Calculated properties

- rutile germanium oxide, Cd at the Ge position, charge 0, spin 1, about D2h symmetry, nucleus: O with 2 Ge at 1.84 to 1.87 Å and 1 Cd at 2.06 Å, 2.06 Å from the atom with the most spin, mean of 4 alike: r2SCAN on HSE06 geometries (remark: in a test radical the isotropic part was over 25% off the all-electron value) isotropic ¹⁷O hyperfine coupling a -25.4 MHz, axial ¹⁷O hyperfine coupling b (A∥ = a + 2b) -19.7 MHz
- ordered Hf₀.₅Zr₀.₅O₂ [Pc, No. 7], Mn at the Hf position, polar orthorhombic phase, Hf and Zr in alternate (001) planes, charge -2, spin 5/2, about C1 symmetry, nucleus: O with 2 Zr at 2.11 to 2.19 Å, 1 Mn at 2.17 Å and 1 Hf at 2.18 Å, 2.17 Å from the atom with the most spin: HSE06 isotropic ¹⁷O hyperfine coupling a -6.16 MHz, axial ¹⁷O hyperfine coupling b (A∥ = a + 2b) -1.00 MHz, quadrupole coupling eQVzz/h of ¹⁷O -1.10 MHz, field-gradient asymmetry η 0.43, net spin on the atom (in its Voronoi cell) 0.039 electrons, net s spin on the atom (in its PAW sphere) 0.003 electrons
- α-Al2O3 [R-3c], Y on Al's site next to Y on Al's site, charge +2, spin 1, about C1 symmetry, nucleus: O with 2 Al at 1.86 to 1.95 Å and 2 Y at 2.13 to 2.25 Å, 6.0 Å from the atom with the most spin: DD-PBE0 on HSE06 geometries isotropic ¹⁷O hyperfine coupling a -30.4 MHz, axial ¹⁷O hyperfine coupling b (A∥ = a + 2b) -23.0 MHz, quadrupole coupling eQVzz/h of ¹⁷O -4.50 MHz, net spin on the atom (in its Voronoi cell) 0.271 electrons
- monoclinic HfO2 [P21/c], C on O's site next to Ti on Hf's site, charge -1, spin 1/2, on the O site with 4 Hf at a mean 2.20 Å, about C1 symmetry, nucleus: O with 1 Ti at 2.02 Å and 2 Hf at 2.04 to 2.10 Å, 2.73 Å from the atom with the most spin: r2SCAN on HSE06 geometries (remark: this charge is never the stable one; in a test radical the isotropic part was over 25% off the all-electron value) isotropic ¹⁷O hyperfine coupling a -7.21 MHz, axial ¹⁷O hyperfine coupling b (A∥ = a + 2b) -2.57 MHz
- magnesia, pair made of F at the O position and B at the Mg position, charge +1, spin 1/2, about Cs symmetry, nucleus: O with 1 B at 1.53 Å and 5 Mg at 2.09 to 2.40 Å, 1.53 Å from the atom with the most spin, mean of 2 alike: r2SCAN on HSE06 geometries (remark: in a test radical the isotropic part was over 25% off the all-electron value) isotropic ¹⁷O hyperfine coupling a -76.7 MHz, axial ¹⁷O hyperfine coupling b (A∥ = a + 2b) -7.43 MHz
- monoclinic zirconium oxide [P2₁/c, No. 14], pair made of a native O interstitial and Nb at the Zr position, charge -2, spin 1/2, about C1 symmetry, nucleus: O with 2 Zr at 2.03 to 2.13 Å and 1 Nb at 2.06 Å, 2.06 Å from the atom with the most spin: PBEsol on HSE06 geometries isotropic ¹⁷O hyperfine coupling a 4.14 MHz, axial ¹⁷O hyperfine coupling b (A∥ = a + 2b) -3.28 MHz, quadrupole coupling eQVzz/h of ¹⁷O -1.46 MHz, net spin on the atom (in its Voronoi cell) 0.037 electrons
- tetragonal SrTiO3 [I4/mcm], Re on Ti's site, charge 0, spin 3/2, about C4h symmetry, nucleus: O with 1 Ti at 1.93 Å, 1 Re at 1.99 Å and 4 Sr at 2.78 to 2.80 Å, 1.99 Å from the atom with the most spin, mean of 6 alike: PBEsol on HSE06 geometries (remark: some of the distortion may be the host's own) isotropic ¹⁷O hyperfine coupling a 1.17 MHz, axial ¹⁷O hyperfine coupling b (A∥ = a + 2b) 1.82 MHz, quadrupole coupling eQVzz/h of ¹⁷O -2.19 MHz, net spin on the atom (in its Voronoi cell) 0.097 electrons
- cassiterite (stannic oxide), Sc at the Sn position, charge +1, spin 1, about C2v symmetry, nucleus: O with 2 Sn at 2.06 Å and 1 Sc at 2.08 Å, 2.9 Å from the atom with the most spin, mean of 2 alike: PBEsol on HSE06 geometries (remark: not a gapped ground state in this method) isotropic ¹⁷O hyperfine coupling a -1.36 MHz, axial ¹⁷O hyperfine coupling b (A∥ = a + 2b) -3.78 MHz, quadrupole coupling eQVzz/h of ¹⁷O 4.31 MHz, net spin on the atom (in its Voronoi cell) 0.066 electrons